With r2SCAN on HSE06 geometries, we obtain for the complex formed by a Ca atom occupying an Al lattice site and a Ge atom occupying an Al lattice site (Ca_Al–Ge_Al) in sapphire (aluminum oxide) (charge +1, spin 1/2, about C1 symmetry, nucleus: Al with 6 O at 1.80 to 2.01 Å, 1.99 Å from the atom with the most spin) (remark: the sign means little, as η is near 1) a ²⁷Al C_Q of -3.84 MHz.